an O vacancy in amorphous Ga-Zn oxide (Ga:Zn = 1:1), 162-atom sample no. 5 | HSE06 (relaxed in HSE06) + transition-state theory with r2SCAN prefactors (remark: a learned potential made the glass; not checked against measurements; a lower path may be missing) | log10 of the defect's diffusivity in cm²/s (at 100 °C, Fermi level at the conduction band minimum, with trapping at charge 0): -27.3 | log10 of the defect's diffusivity in cm²/s (at 200 °C, Fermi level at the conduction band minimum, with trapping at charge 0): -21.7 | log10 of the defect's diffusivity in cm²/s (at 300 °C, Fermi level at the conduction band minimum, with trapping at charge 0): -18.1 | log10 of the defect's diffusivity in cm²/s (at 400 °C, Fermi level at the conduction band minimum, with trapping at charge 0): -15.6
interstitial H in a non-crystalline In-Ga-Zn mixed oxide (In:Ga:Zn = 5:1:6 by moles of metal), mean over samples | DD-PBE0 + transition-state theory with r2SCAN prefactors (remark: a learned potential made the glass; the activation energy is too high, to judge by measurements) | log10 of the defect's diffusivity in cm²/s (charge +1, at 100 °C): -15.9 | log10 of the defect's diffusivity in cm²/s (charge +1, at 200 °C): -12.9 | log10 of the defect's diffusivity in cm²/s (charge +1, at 300 °C): -10.9 | log10 of the defect's diffusivity in cm²/s (charge +1, at 400 °C): -9.5
V_O defect in amorphous In-Zn oxide, In/Zn = 5/1, structure 7, 174 atoms per cell | HSE06 + transition-state theory with r2SCAN prefactors (remark: a learned potential made the glass; not checked against measurements; the highest saddle's energy is only estimated; corrected for the glass's own relaxation) | log10 of the defect's diffusivity in cm²/s (charge +2, at 100 °C): -13.9 | log10 of the defect's diffusivity in cm²/s (charge +2, at 200 °C): -11.2 | log10 of the defect's diffusivity in cm²/s (charge +2, at 300 °C): -9.4 | log10 of the defect's diffusivity in cm²/s (charge +2, at 400 °C): -8.2
V_O defect in amorphous Ga-Zn oxide, Ga/Zn = 1/5, structure 7, 150 atoms per cell | HSE06 (relaxed in HSE06) + transition-state theory with r2SCAN prefactors (remark: a learned potential made the glass; not checked against measurements; corrected for the glass's own relaxation) | log10 of the defect's diffusivity in cm²/s (at 100 °C, Fermi level at the conduction band minimum, with trapping at charge 0): -21.2 | log10 of the defect's diffusivity in cm²/s (at 200 °C, Fermi level at the conduction band minimum, with trapping at charge 0): -17.1 | log10 of the defect's diffusivity in cm²/s (at 300 °C, Fermi level at the conduction band minimum, with trapping at charge 0): -14.4 | log10 of the defect's diffusivity in cm²/s (at 400 °C, Fermi level at the conduction band minimum, with trapping at charge 0): -12.5
an O vacancy in amorphous In-Ga-Zn oxide (In:Ga:Zn = 10:1:1), 177-atom sample no. 7 | DD-PBE0 + transition-state theory with r2SCAN prefactors (remark: a learned potential made the glass; not checked against measurements; the highest saddle's energy is only estimated; corrected for the glass's own relaxation) | log10 of the defect's diffusivity in cm²/s (at 300 °C, Fermi level at the conduction band minimum, with trapping at charge 0): -12.4 | log10 of the defect's diffusivity in cm²/s (at 400 °C, Fermi level at the conduction band minimum, with trapping at charge 0): -10.9
interstitial H in amorphous In-Ga-Zn oxide (In:Ga:Zn = 3:1:1), 168-atom sample no. 5 | HSE06 + transition-state theory with r2SCAN prefactors (remark: a learned potential made the glass; the activation energy is too high, to judge by measurements) | log10 of the defect's diffusivity in cm²/s (charge +1, at 100 °C): -18.2 | log10 of the defect's diffusivity in cm²/s (charge +1, at 200 °C): -14.5 | log10 of the defect's diffusivity in cm²/s (charge +1, at 300 °C): -12.1 | log10 of the defect's diffusivity in cm²/s (charge +1, at 400 °C): -10.4
V_O in a-In-Ga-Zn-O (In:Ga:Zn = 2:1:1), structure 5, 171 atoms per cell | HSE06 + transition-state theory with r2SCAN prefactors (remark: a learned potential made the glass; not checked against measurements) | log10 of the defect's diffusivity in cm²/s (charge +2, at 100 °C): -21.5 | log10 of the defect's diffusivity in cm²/s (charge +2, at 200 °C): -17.3 | log10 of the defect's diffusivity in cm²/s (charge +2, at 300 °C): -14.6 | log10 of the defect's diffusivity in cm²/s (charge +2, at 400 °C): -12.7
H interstitial in amorphous In2O3, structure 2, 180 atoms per cell | r2SCAN + transition-state theory (remark: a learned potential made the glass; the activation energy is too high, to judge by measurements) | log10 of the defect's diffusivity in cm²/s (charge +1, at 100 °C): -17.7 | log10 of the defect's diffusivity in cm²/s (charge +1, at 200 °C): -14.2 | log10 of the defect's diffusivity in cm²/s (charge +1, at 300 °C): -12.0 | log10 of the defect's diffusivity in cm²/s (charge +1, at 400 °C): -10.5
V_O in a-In-Ga-Zn-O (In:Ga:Zn = 1:3:6), structure 5, 154 atoms per cell | r2SCAN + transition-state theory (remark: a learned potential made the glass; not checked against measurements) | log10 of the defect's diffusivity in cm²/s (charge +2, at 100 °C): -22.7 | log10 of the defect's diffusivity in cm²/s (charge +2, at 200 °C): -18.1 | log10 of the defect's diffusivity in cm²/s (charge +2, at 300 °C): -15.1 | log10 of the defect's diffusivity in cm²/s (charge +2, at 400 °C): -13.1
interstitial H in a non-crystalline In-Ga-Zn mixed oxide (In:Ga:Zn = 1:4:1 by moles of metal), structure 6, 174 atoms per cell | HSE06 + transition-state theory with r2SCAN prefactors (remark: a learned potential made the glass; the activation energy is too high, to judge by measurements) | log10 of the defect's diffusivity in cm²/s (at 100 °C, Fermi level at the conduction band minimum, with trapping at charge -1): -21.0 | log10 of the defect's diffusivity in cm²/s (at 200 °C, Fermi level at the conduction band minimum, with trapping at charge -1): -16.7 | log10 of the defect's diffusivity in cm²/s (at 300 °C, Fermi level at the conduction band minimum, with trapping at charge -1): -14.0 | log10 of the defect's diffusivity in cm²/s (at 400 °C, Fermi level at the conduction band minimum, with trapping at charge -1): -12.0
H interstitial in low-density amorphous InGaZnO4 (5.53 g/cm³), structure 5, 168 atoms per cell | DD-PBE0 + transition-state theory with r2SCAN prefactors (remark: a learned potential made the glass; the activation energy is too high, to judge by measurements) | log10 of the defect's diffusivity in cm²/s (charge +1, at 100 °C): -21.8 | log10 of the defect's diffusivity in cm²/s (charge +1, at 200 °C): -17.5 | log10 of the defect's diffusivity in cm²/s (charge +1, at 300 °C): -14.7 | log10 of the defect's diffusivity in cm²/s (charge +1, at 400 °C): -12.8
interstitial H in a non-crystalline In-Ga-Zn mixed oxide (In:Ga:Zn = 1:1:2 by moles of metal), mean over samples | DD-PBE0 + transition-state theory with r2SCAN prefactors (remark: a learned potential made the glass; the activation energy is too high, to judge by measurements) | log10 of the defect's diffusivity in cm²/s (charge +1, at 100 °C): -18.0 | log10 of the defect's diffusivity in cm²/s (charge +1, at 200 °C): -14.5 | log10 of the defect's diffusivity in cm²/s (charge +1, at 300 °C): -12.2 | log10 of the defect's diffusivity in cm²/s (charge +1, at 400 °C): -10.7